diamond cubic Si [Fd-3m], Mo on Si's site, charge -1, spin 1/2, about D2d symmetry by DD-PBE0 on HSE06 geometries → N↑ − N↓ summed over all Mo atoms 0.94 electrons, N↑ − N↓ summed over all Si atoms 0.06 electrons